crystal & symmetry & case & method & remark & result \\
\hline
MgRuCoGe & F-43m, #216 & neutral germanium antisite on the ruthenium site, 32-atom supercell & vdW-DF3-opt2 & - & density of electronic states g(E) within roughly 0.4 eV on either side of the Fermi level 0.452 states/eV per atom \\
Y2IrPt3Al4 & P-4m2 & La substituting for Y, 1 in 8 & r2SCAN+D3(BJ) & - & density of electronic states g(E) within roughly 0.4 eV on either side of the Fermi level 0.511 states/eV per atom \\
W2B & I4/mcm, #140 & gallium atom occupying a boron lattice site, 1 in every 8 substituted & DFT (r2SCAN) & - & density of electronic states g(E) within roughly 0.4 eV on either side of the Fermi level 0.514 states/eV per atom \\
NbMo3 & Fm-3m, #225 & manganese atom occupying a molybdenum lattice site (next to 8 Mo), 8.33% Mn-doped & r2SCAN+rVV10 & doubtful & density of electronic states g(E) within roughly 0.4 eV on either side of the Fermi level 0.495 states/eV per atom \\
RhPtPdSn & Pmmm, #47 & - & HSE03 & - & density of electronic states g(E) within roughly 0.4 eV on either side of the Fermi level 0.644 states/eV per atom \\
CoPtNi2Al4 & I4/mmm, #139 & neutral vacant aluminum site, 32-atom supercell & DFT-PBEsol & - & density of electronic states g(E) within roughly 0.4 eV on either side of the Fermi level 0.493 states/eV per atom; DOS spin polarization near EF -5.99 %; total spin moment per cell 3.124 μ_B; largest atomic spin magnetic moment 0.731 μ_B \\
La5GeSi2 & Fmmm & neutral Si-on-Ge antisite, 32-atom cell & DFT (r2SCAN) & - & density of electronic states g(E) within roughly 0.4 eV on either side of the Fermi level 0.858 states/eV per atom \\
YbH2O2Cl & P21/m, #11 & hafnium atom occupying an ytterbium lattice site, 12.5% Hf-doped & DFT (r2SCAN) & doubtful & density of electronic states g(E) within roughly 0.4 eV on either side of the Fermi level 1.873 states/eV per atom \\
SrY3Zn4 & P4/mmm, #123 & neutral vacant yttrium site (site 2 of 3), 32-atom supercell & hybrid DFT (HSE06) & - & density of electronic states g(E) within roughly 0.4 eV on either side of the Fermi level 0.599 states/eV per atom \\
TiNi2Cu & P4/mmm, #123 & platinum atom occupying a nickel lattice site, 25% Pt-doped & rev-vdW-DF2 & - & density of electronic states g(E) within roughly 0.4 eV on either side of the Fermi level 0.502 states/eV per atom \\
La2Cu3PtGe4 & P-4m2, #115 & neutral vacant germanium site (site 1 of 3), 30-atom supercell & DFT (r2SCAN) & - & density of electronic states g(E) within roughly 0.4 eV on either side of the Fermi level 0.431 states/eV per atom \\
Mg2Pd3Sn3 & P63/mcm, #193 & - & BLYP & - & density of electronic states g(E) within roughly 0.4 eV on either side of the Fermi level 0.338 states/eV per atom \\
ScIrCoB2 & I-4m2, #119 & neutral iridium antisite on the cobalt site, 25-atom supercell & hybrid DFT (HSE06) & - & density of electronic states g(E) within roughly 0.4 eV on either side of the Fermi level 0.304 states/eV per atom \\
V3WMn4 & Pmmm, #47 & nickel atom occupying a manganese lattice site (next to 6 Mn, 6 V and 2 W), 1 in every 16 substituted & DFT-PBEsol & - & density of electronic states g(E) within roughly 0.4 eV on either side of the Fermi level 0.756 states/eV per atom \\
ZrCuSi & Pnma, #62 & - & hybrid DFT (HSE06) & - & density of electronic states g(E) within roughly 0.4 eV on either side of the Fermi level 0.331 states/eV per atom \\
Ti6Cu5Al & P4mm & - & N12 & - & density of electronic states g(E) within roughly 0.4 eV on either side of the Fermi level 0.661 states/eV per atom \\
CuMnRhSe4 & Imma & As substituting for Se (next to 1 Cu, 2 Mn and 1 Rh), 1 in 16 & hybrid DFT (HSE06) & not the ground state & density of electronic states g(E) within roughly 0.4 eV on either side of the Fermi level 0.258 states/eV per atom; DOS spin polarization near EF 54.17 %; total spin moment per cell 11.31 μ_B; largest atomic spin magnetic moment 3.887 μ_B \\
BaSrRhGe & R3m & Ca substituting for Sr, 1 in 7 & DFT (r2SCAN) & - & density of electronic states g(E) within roughly 0.4 eV on either side of the Fermi level 0.887 states/eV per atom \\
La2Pt4Al3Si & P-4m2, #115 & neutral lanthanum antisite on the aluminum site (5-fold site), 30-atom supercell & DFT-PBEsol & - & density of electronic states g(E) within roughly 0.4 eV on either side of the Fermi level 0.547 states/eV per atom \\
YAg4Al8 & C2/m & neutral Al vacancy (14-fold site), 26-atom cell & v2-sregTM & - & density of electronic states g(E) within roughly 0.4 eV on either side of the Fermi level 0.284 states/eV per atom \\
W4PtCuAl10 & I4/mmm, #139 & iron atom occupying an aluminum lattice site (next to 8 Al and 4 W), 5% Fe-doped & DFT-PBEsol & - & density of electronic states g(E) within roughly 0.4 eV on either side of the Fermi level 0.459 states/eV per atom; DOS spin polarization near EF -6.71 %; total spin moment per cell 4.012 μ_B; largest atomic spin magnetic moment 2.761 μ_B \\
Ta5WAu2 & P-4m2 & - & r2SCAN+SOC & - & density of electronic states g(E) within roughly 0.4 eV on either side of the Fermi level 1.018 states/eV per atom \\
Ta2V2N3 & Fmmm & - & BEEF-vdW & - & density of electronic states g(E) within roughly 0.4 eV on either side of the Fermi level 0.583 states/eV per atom \\
Zr2Pt2GaAl & P-6m2 & - & hybrid DFT (HSE06) & - & density of electronic states g(E) within roughly 0.4 eV on either side of the Fermi level 0.556 states/eV per atom \\